## NbRuCoGa (F-43m)
MS-PBEl results
density of states within about 0.2 eV of the Fermi level: 0.383 states/eV per atom
mean Fermi velocity: 3.415 10⁵ m/s
spin polarisation near the Fermi level: 99.22 %
largest spin moment on one atom: 1.173 μB

## Pd3Au2Ga2 (C2/m)
DFT (PBEsol) results
bulk modulus: 142 GPa

## Pd7Sn3 (C2/m), (001) plane strained biaxially by +2%
optB86b-vdW results
density of states within about 0.2 eV of the Fermi level: 0.438 states/eV per atom

## Rb3KCd2Pb2 (Pm)
DFT (r2SCAN) results
computed smallest direct gap: 0.484 eV

## Ca3Ni8In (R3m), 5 GPa
DFT (r2SCAN) results
volume: 14.0 Å³ per atom

## BaTa4O6 (P4/mmm)
hybrid DFT (HSE06) results
remark: doubtful: it includes the strain energy of another functional's geometry
formation energy: -2.56 eV per atom

## Pb3S2Te (Immm)
DFT (r2SCAN) results
lattice constant a: 4.342 Å
lattice constant b: 6.222 Å
lattice constant c: 13.06 Å
density: 7.653 g/cm³
mean distance to the nearest neighbour: 3.000 Å

## BaSb5O8 (P4/m)
PET-MAD-S 1.6 (machine-learned potential) results
remark: without LO-TO splitting
highest zone-center phonon: 675 cm⁻¹

## Ag7Ni2Sn2Sb (P-3m1), 12 GPa
DFT (PBEsol) results
density of states within about 0.4 eV of the Fermi level: 0.328 states/eV per atom

## La3Li2Sn2 (Immm)
MACE-MPA-0 (machine-learned potential) results
volume: 29.4 Å³ per atom

## WRhPtPd (P4mm)
DFT (PBEsol) results
computed band gap: 0.00 eV

## BaCaZr2O6 (Amm2)
DFT (PBEsol) results
volume: 14.3 Å³ per atom

## ErZrCo2 (Amm2)
hybrid DFT (HSE06) results
density of states within about 0.2 eV of the Fermi level: 0.561 states/eV per atom
spin polarisation near the Fermi level: 8.39 %
largest spin moment on one atom: 2.840 μB

## Ga4Al2As3Sb3 (P3m1)
N12-SX results
computed band gap: 0.41 eV

## MnNi5Ga4 (P4/mmm)
DFT (r2SCAN) results
magnetic moment: 0.45 μB per atom

## zinc germanium phosphide (Pmm2)
sX-LDA results
onset of strong absorption (10 per μm): 2.044 eV
reflectance at 589 nm: 32.14 %
refractive index at 589 nm: 3.542
extinction coefficient at 589 nm: 0.500
refractive index at 193 nm: 1.636
extinction coefficient at 193 nm: 2.821
experiment: ZnGeP2 (chalcopyrite, I-42d): refractive index 3.1 (mid-infrared)

## Co3Pt3Cu (Cm), shear strain of +6.75% between the [001] and [010] directions
hybrid DFT (HSE06) results
remark: doubtful: the run may have ended in a false, metastable or unconverged electronic or spin state
density of states within about 0.2 eV of the Fermi level: 0.263 states/eV per atom
spin polarisation near the Fermi level: -9.32 %
largest spin moment on one atom: 2.250 μB

## Au2NiSn (P4/mmm)
DFT (LDA) results
formation energy: 0.04 eV per atom

## Zr2Ti2Cr3N7 (R3m)
PET-OMat-S (machine-learned potential) results
shear modulus (Hill average): 143.9 GPa
Young's modulus (Hill average): 355.2 GPa
elastic constant C11: 441.3 GPa
elastic constant C12: 141.0 GPa
elastic constant C13: 126.8 GPa
elastic constant C33: 348.8 GPa

## Na2MgSnS4 (I-42m)
DFT (PBEsol) results
remark: without LO-TO splitting
highest zone-center phonon: 374 cm⁻¹

## Ru4PtNi (Pm), Pm order
DFT (PBEsol) results
density of states within about 0.4 eV of the Fermi level: 1.153 states/eV per atom
energy relative to the Amm2 order: -7.191 meV/atom

## NiPd2Fe (P4/mmm), +2% biaxial strain in the (001) plane
HSE03 results
computed band gap: 0.00 eV

## YAu2Zn5 (Immm), -1.5% biaxial strain in the (001) plane
DFT (PBEsol) results
computed band gap: 0.00 eV

## HfZr3Ti4Ge4 (Amm2)
DFT (r2SCAN) results
longest distance from Hf to its first shell of neighbours: 2.842 Å

## Ti5CuNi2 (I4/mmm)
DFT (PBEsol) results
density of states within about 0.4 eV of the Fermi level: 1.491 states/eV per atom

## C8H18N2Te4 (C2/m), (100) plane strained biaxially by -1.5%
HSE06+D3(BJ) results
electron effective mass: 1.25 electron masses

## Y2MnPt3Si4 (P-4m2)
HSE12s results
computed band gap: 0.00 eV

## Lu6ZnAl5 (Cmmm)
DFT (r2SCAN) results
volume: 21.3 Å³ per atom

## TiZnSn (P63/mmc)
DFT (r2SCAN) results
magnetic moment: 0.35 μB per atom

## Na2ZnSiSe4 (I-42m)
hybrid DFT (HSE06) results
volume: 26.3 Å³ per atom

## Ga2TeSe4 (I4/m)
hybrid DFT (HSE06) results
computed smallest direct gap: 2.543 eV
hole mass (harmonic mean over directions): 1.123 m_e

## MnFe2 (Cmcm)
PBEsol+DMFT results
largest lasting moment of a d shell in the paramagnet: 0.300 μB
largest instantaneous moment of a d shell: 2.057 μB
mass enhancement of the quasiparticles: 1.498